First-principles data

[HSE06 on r2SCAN geometries] amorphous In-Ga-Zn oxide (In:Ga:Zn = 4:1:1), In atom (neighbours O at 2.15, 2.16, 2.18, 2.26, 2.28 and 2.31 Å; nearest metal In at 3.14 Å; 2.4 Å from the defect) at an O vacancy with one H 4.2 Å away (charge 0; as H on metal; the missing O was bonded to 1 In and 2 Ga; the metals nearest to the vacant site are In at 1.9 Å, Zn at 2.0 Å, In at 2.4 Å, In at 2.5 Å and Ga at 3.4 Å) (remark: a learned potential made the glass; the structure isn't a minimum in HSE06; this form is never the stable one in HSE06): net s spin on the atom (in its PAW sphere) = -0.001 electrons, net p spin on the atom (in its PAW sphere) = -0.001 electrons, net d spin on the atom (in its PAW sphere) = 0.001 electrons
[r²SCAN] amorphous InGaZnO4 cooled from the melt at 270 K/ps, Ga atom (neighbours O at 1.83, 1.85, 1.86 and 1.89 Å; nearest metal In at 3.00 Å; 3.92 Å from the defect) at an O vacancy holding one H (charge 0; as H on metal; the missing O was bonded to 2 In, 1 Ga and 1 Zn; nearest metals Ga at 1.8 Å, Zn at 2.0 Å, In at 2.3 Å, In at 3.6 Å and In at 3.7 Å) (remark: a learned potential made the glass; this form is never the stable one in HSE06): net s spin on the atom (in its PAW sphere) = 0.004 electrons, net p spin on the atom (in its PAW sphere) = 0.002 electrons, net d spin on the atom (in its PAW sphere) = 0.002 electrons
[r²SCAN] gallium zinc oxide (amorphous, 2 Ga per 1 Zn), O atom (neighbours Ga at 1.90 Å (which has 3 O), Zn at 1.99 Å (4 O), Ga at 2.14 Å (5 O), Zn at 2.15 Å (4 O); 5.56 Å from the defect) at an O vacancy holding one H (charge 0; as H on metal; the missing O was bonded to 2 Ga and 1 Zn; nearest metals Ga at 1.8 Å, Ga at 1.8 Å, Zn at 2.2 Å, Ga at 3.0 Å and Zn at 3.1 Å) (remark: a learned potential made the glass; this form is never the stable one in HSE06): net s spin on the atom (in its PAW sphere) = 0.005 electrons, net p spin on the atom (in its PAW sphere) = 0.049 electrons
[LAK on r2SCAN geometries] In-Ga-Zn oxide (amorphous, 1:1:2 metal atomic ratio), Ga atom (neighbours O at 1.83, 1.85, 1.88 and 1.91 Å; nearest metal Zn at 3.17 Å; 4.55 Å from the defect) at an O vacancy holding one H (charge 0; as H on metal; the missing O was bonded to 2 Ga and 1 Zn; nearest metals Ga at 1.5 Å, Zn at 2.0 Å, In at 3.0 Å, Zn at 3.2 Å and Zn at 3.3 Å) (remark: a learned potential made the glass; this form is never the stable one in HSE06): net s spin on the atom (in its PAW sphere) = 0.006 electrons, net p spin on the atom (in its PAW sphere) = 0.005 electrons, net d spin on the atom (in its PAW sphere) = 0.001 electrons
[HSE06 on r2SCAN geometries] amorphous Ga2O3 (a-Ga2O3), O atom (neighbours Ga at 1.89 Å (which has 3 O), Ga at 1.89 Å (4 O), Ga at 1.97 Å (5 O); 2.98 Å from the defect) at an O vacancy holding one H (charge 0; as H on metal; the missing O was bonded to 3 Ga; nearest metals Ga at 1.8 Å, Ga at 2.3 Å, Ga at 2.8 Å, Ga at 3.1 Å and Ga at 3.6 Å) (remark: a learned potential made the glass; this form is never the stable one in HSE06): net s spin on the atom (in its PAW sphere) = 0.008 electrons, net p spin on the atom (in its PAW sphere) = 0.069 electrons
[r²SCAN] In-Ga-Zn oxide (amorphous, 3:1:2 metal atomic ratio), In atom (neighbours O at 2.16, 2.18, 2.20, 2.20, 2.22 and 2.30 Å; nearest metal In at 3.18 Å; 5.02 Å from the defect) at an O vacancy with one H 3.6 Å away (charge 0; as H on metal; the missing O was bonded to 3 In and 1 Ga; the metals nearest to the vacant site are Zn at 1.7 Å, Ga at 1.8 Å, In at 2.5 Å, Zn at 2.9 Å and Zn at 3.5 Å) (remark: a learned potential made the glass; this form is never the stable one in HSE06): net s spin on the atom (in its PAW sphere) = 0.006 electrons, net p spin on the atom (in its PAW sphere) = 0.004 electrons, net d spin on the atom (in its PAW sphere) = 0.001 electrons
[LAK on r2SCAN geometries] In-Ga-Zn oxide (amorphous, 1:4:1 metal atomic ratio), In atom (neighbours O at 2.02, 2.05, 2.10, 2.13 and 2.59 Å; nearest metal Ga at 3.15 Å; 7.07 Å from the defect) at an O vacancy holding one H (charge 0; as H on metal; the missing O was bonded to 1 In, 1 Ga and 1 Zn; nearest metals Zn at 2.3 Å, Ga at 2.4 Å, In at 2.6 Å, Ga at 2.9 Å and Zn at 3.1 Å) (remark: a learned potential made the glass; this form is never the stable one in HSE06): net s spin on the atom (in its PAW sphere) = 0.002 electrons, net p spin on the atom (in its PAW sphere) = 0.001 electrons, net d spin on the atom (in its PAW sphere) = 0.000 electrons
[LAK on r2SCAN geometries] gallium zinc oxide (amorphous, 1 Ga per 5 Zn), H atom (neighbours Zn at 1.63 Å (which has 3 O), Zn at 1.71 Å (3 O); nearest O at 2.49 and 2.79 Å) at an O vacancy holding one H (charge 0; as H on metal; the missing O was bonded to 5 Zn; nearest metals Zn at 2.0 Å, Zn at 2.2 Å, Zn at 2.2 Å, Zn at 2.4 Å and Zn at 2.5 Å) (remark: a learned potential made the glass; it may ionize in a larger cell; this form is never the stable one in HSE06): net s spin on the atom (in its PAW sphere) = 0.012 electrons
[r²SCAN] In-Ga-Zn oxide (amorphous, 2:1:2 metal atomic ratio), Zn atom (neighbours O at 1.98, 1.99, 2.06 and 2.08 Å; nearest metal Zn at 2.82 Å; 4.18 Å from the defect) at an O vacancy with one H 3.8 Å away (charge 0; as H on metal; the missing O was bonded to 2 In and 1 Zn; the metals nearest to the vacant site are Zn at 1.6 Å, Ga at 1.8 Å, Zn at 2.2 Å, Zn at 3.1 Å and In at 3.1 Å) (remark: a learned potential made the glass; this form is never the stable one in HSE06): net s spin on the atom (in its PAW sphere) = 0.006 electrons, net p spin on the atom (in its PAW sphere) = 0.003 electrons, net d spin on the atom (in its PAW sphere) = 0.001 electrons
[r²SCAN] gallium zinc oxide (amorphous, 5 Ga per 1 Zn), O atom (neighbours Ga at 1.84 Å (which has 5 O), Ga at 1.85 Å (3 O), Zn at 2.04 Å (5 O); 3.39 Å from the defect) at an O vacancy with two H 2.3 and 2.4 Å away (charge +1; as H2; the missing O was bonded to 3 Ga; the metals nearest to the vacant site are Ga at 1.7 Å, Ga at 2.6 Å, Ga at 2.8 Å, Ga at 2.9 Å and Ga at 3.4 Å) (remark: a learned potential made the glass; this form is never the stable one in HSE06): net s spin on the atom (in its PAW sphere) = 0.007 electrons, net p spin on the atom (in its PAW sphere) = 0.064 electrons
[HSE06 on r2SCAN geometries] amorphous In-Ga-Zn oxide (In:Ga:Zn = 4:2:3), O atom (neighbours Zn at 1.88 Å (which has 3 O), Zn at 1.97 Å (4 O), In at 2.00 Å (4 O); 2.32 Å from the defect) at an O vacancy holding one H (charge 0; as H on metal; the missing O was bonded to 2 In and 1 Zn; nearest metals Zn at 1.9 Å, In at 1.9 Å, In at 2.9 Å, In at 2.9 Å and Ga at 3.2 Å) (remark: a learned potential made the glass; this form is never the stable one in HSE06): net s spin on the atom (in its PAW sphere) = 0.002 electrons, net p spin on the atom (in its PAW sphere) = 0.046 electrons
[LAK on r2SCAN geometries] In-Ga-Zn oxide (amorphous, 1:3:6 metal atomic ratio), Ga atom (neighbours O at 1.83, 1.86 and 1.92 Å; H at 1.59 Å; nearest metal Zn at 3.02 Å; 1.59 Å from the defect) at an O vacancy holding one H (charge 0; as H on metal; the missing O was bonded to 2 Ga and 2 Zn; nearest metals Ga at 1.8 Å, Ga at 2.1 Å, Zn at 2.5 Å, Zn at 2.9 Å and Zn at 2.9 Å) (remark: a learned potential made the glass; this form is never the stable one in HSE06): net s spin on the atom (in its PAW sphere) = 0.011 electrons, net p spin on the atom (in its PAW sphere) = 0.015 electrons, net d spin on the atom (in its PAW sphere) = 0.001 electrons
[LAK on r2SCAN geometries] amorphous In-Ga-Zn oxide (In:Ga:Zn = 1:1:4), H atom (neighbours Zn at 1.64 Å (which has 3 O), Zn at 1.73 Å (4 O); nearest O at 2.68 and 2.73 Å) at an O vacancy with one H 2.2 Å away (charge 0; as H on metal; the missing O was bonded to 4 Zn; the metals nearest to the vacant site are Zn at 1.5 Å, Zn at 2.3 Å, Zn at 2.9 Å, Zn at 3.1 Å and Zn at 3.2 Å) (remark: a learned potential made the glass; it may ionize in a larger cell; this form is never the stable one in HSE06): net s spin on the atom (in its PAW sphere) = 0.006 electrons
[LAK on r2SCAN geometries] In-Ga-Zn oxide (amorphous, 5:1:6 metal atomic ratio), Zn atom (neighbours O at 1.86, 1.88 and 1.94 Å; nearest metal In at 2.97 Å; 4.1 Å from the defect) at an O vacancy holding one H (charge 0; as H on metal; the missing O was bonded to 1 In, 1 Ga and 1 Zn; nearest metals Ga at 2.0 Å, In at 2.1 Å, Zn at 2.5 Å, Zn at 3.3 Å and Zn at 3.7 Å) (remark: a learned potential made the glass; it may ionize in a larger cell; this form is never the stable one in HSE06): net s spin on the atom (in its PAW sphere) = 0.002 electrons, net p spin on the atom (in its PAW sphere) = 0.015 electrons, net d spin on the atom (in its PAW sphere) = 0.018 electrons
[r²SCAN] indium gallium oxide (amorphous, 3 In per 1 Ga), In atom (neighbours O at 2.09, 2.16, 2.20, 2.27, 2.27 and 2.27 Å; nearest metal Ga at 3.25 Å; 5.6 Å from the defect) at an O vacancy holding one H (charge 0; as H on metal; the missing O was bonded to 2 In and 1 Ga; nearest metals In at 2.0 Å, Ga at 2.2 Å, Ga at 2.9 Å, In at 3.3 Å and In at 3.6 Å) (remark: a learned potential made the glass; it may ionize in a larger cell; this form is never the stable one in HSE06): net s spin on the atom (in its PAW sphere) = 0.006 electrons, net p spin on the atom (in its PAW sphere) = 0.001 electrons, net d spin on the atom (in its PAW sphere) = 0.001 electrons
[HSE06 on r2SCAN geometries] indium zinc oxide (amorphous, 5 In per 1 Zn), In atom (neighbours O at 2.01, 2.03, 2.24 and 2.43 Å; nearest metal In at 2.99 Å; 3.12 Å from the defect) with the most spin in its sphere at an O vacancy holding one H (charge 0; as H on metal; the missing O was bonded to 3 In; nearest metals In at 2.1 Å, In at 2.1 Å, In at 2.2 Å, In at 3.1 Å and Zn at 3.5 Å) (remark: a learned potential made the glass; the structure isn't a minimum in HSE06; it may ionize in a larger cell; this form is never the stable one in HSE06): net s spin on the atom (in its PAW sphere) = 0.106 electrons, net p spin on the atom (in its PAW sphere) = 0.084 electrons, net d spin on the atom (in its PAW sphere) = 0.006 electrons